Computed values

Q: What does MS1 give for Ir4SiGe (space group Pmc21) (superlattice period 1 + 1)?
A: The calculated band gap is 0.00 eV.